| Compound | Space group | Case | Functional | Remark | Result |
|---|---|---|---|---|---|
| Co4MnNi3 | P-4m2 | ε = +2% along [001], all other strain components zero | SevenNet-l3i5 (machine-learned potential) | - | strain energy 3.356 meV/atom; uniaxial normal stress (compression negative) 4.845 GPa |
| HgLiP | F-43m | (111) in-plane biaxial strain of +3%, no out-of-plane cell relaxation | LDA | - | strain energy 14.65 meV/atom; average in-plane stress (σ_xx + σ_yy)/2 (tensile > 0) 4.095 GPa |
| Al3GaO8Zn2 | Cm | -1.5% equibiaxial strain in (001) | MACE-MPA-0+D3(BJ) (machine-learned potential) | - | strain energy 3.617 meV/atom; average in-plane stress (σ_xx + σ_yy)/2 (tensile > 0) -3.804 GPa |
| O6Si2Sn | C2/c | +1% equibiaxial strain in (100) | SevenNet-0 (machine-learned potential) | - | strain energy 1.655 meV/atom; average in-plane stress (σ_xx + σ_yy)/2 (tensile > 0) 2.099 GPa |
| BaFe2O8P2 | P-1 | +2.4% uniaxial strain parallel to [010] | SevenNet-l3i5 (machine-learned potential) | doubtful | strain energy 2.333 meV/atom; uniaxial normal stress (compression negative) 2.490 GPa |
| As3In4P | P-43m | +0.8% uniaxial strain parallel to [111] | PET-OMAD-S (machine-learned potential) | - | strain energy 0.495 meV/atom; uniaxial normal stress (compression negative) 0.720 GPa |
| Ir2MgO4 | Fd-3m | +3% equibiaxial strain in (001) | PBEsol | - | strain energy 10.24 meV/atom; average in-plane stress (σ_xx + σ_yy)/2 (tensile > 0) 4.750 GPa |
| Al2AsP | R3m | +2% equibiaxial strain in (0001) | GFN1-xTB (tight binding) | - | strain energy 7.372 meV/atom; average in-plane stress (σ_xx + σ_yy)/2 (tensile > 0) 2.657 GPa |
| w-boron nitride | P63mc | +3% equibiaxial strain in (0001) | GFN1-xTB (tight binding) | - | strain energy 32.71 meV/atom; average in-plane stress (σ_xx + σ_yy)/2 (tensile > 0) 27.74 GPa |
| LiNbO3-type magnesium metasilicate | - | -2.4% uniaxial strain parallel to [1-100] | rigid-ion Morse (force field) | - | strain energy 4.824 meV/atom; uniaxial normal stress (compression negative) -7.401 GPa |
| Cu2N2Sr | P2/m | (010) in-plane biaxial strain of +1.5%, no out-of-plane cell relaxation | SevenNet-0 (machine-learned potential) | - | strain energy 3.839 meV/atom; average in-plane stress (σ_xx + σ_yy)/2 (tensile > 0) 2.769 GPa |
| In5Ga3Te8 | C2 | +2.25% shear strain between [100] and [010] | PET-OMAD-S (machine-learned potential) | - | strain energy 0.774 meV/atom; shear stress σ_s 0.375 GPa |
| STeTi | - | two-dimensional crystal, isotropic in-plane strain of +3% | PBEsol | - | strain energy 13.22 meV/atom; average in-plane stress σ_2D (+ tensile, − compressive) 1.948 N/m |
| In6PNAs4 | Pmm2 | +1.2% biaxial strain in the (001) plane | GFN1-xTB (tight binding) | - | strain energy 1.264 meV/atom; average in-plane stress (σ_xx + σ_yy)/2 (tensile > 0) 0.667 GPa |
| half-Heusler yttrium platinum bismuthide | - | -1.5% equibiaxial strain in (111) | PBEsol | - | strain energy 6.143 meV/atom; average in-plane stress (σ_xx + σ_yy)/2 (tensile > 0) -2.730 GPa |
| Hg4SSe3 | P3m1 | -1.2% equibiaxial strain in (0001) | PET-OMAD-S (machine-learned potential) | - | strain energy 1.892 meV/atom; average in-plane stress (σ_xx + σ_yy)/2 (tensile > 0) -0.967 GPa |
| zirconium disulfide | - | two-dimensional crystal, isotropic in-plane strain of -1% | MACE-MPA-0 (machine-learned potential) | - | strain energy 2.266 meV/atom; average in-plane stress σ_2D (+ tensile, − compressive) -0.957 N/m |
| Al3Co4Fe | P4/mmm | +1% equibiaxial strain in (100) | MACE-MPA-0 (machine-learned potential) | - | strain energy 2.112 meV/atom; average in-plane stress (σ_xx + σ_yy)/2 (tensile > 0) 2.889 GPa |
| GeH2 | P43212 | +2.25% shear strain between [100] and [001] | rev-vdW-DF2 | - | strain energy 0.205 meV/atom; shear stress σ_s 0.217 GPa |
| As7Ga8P | Cm | +5.4% [001]/[010] shear strain | PBE | - | strain energy 9.525 meV/atom; shear stress σ_s 2.407 GPa |
| Cu2H2OS | Pm | -1.6% uniaxial strain parallel to [010] | PET-OMat-S+D3(BJ) (machine-learned potential) | doubtful: it relaxed to a cell whose proportions differ from the given one's by over 8% | strain energy 0.425 meV/atom; uniaxial normal stress (compression negative) -1.106 GPa |
| InMo3Se3 | P63/m | -3% uniaxial strain parallel to [11-20] | PBE | - | strain energy 1.844 meV/atom; uniaxial normal stress (compression negative) -0.815 GPa |
| GeIn2O7Si | Cm | -3% equibiaxial strain in (001) | PBEsol | doubtful | strain energy 12.98 meV/atom |
| rock-salt indium antimonide | Fm-3m | +1.5% equibiaxial strain in (001) | r2SCAN | doubtful | strain energy 4.632 meV/atom |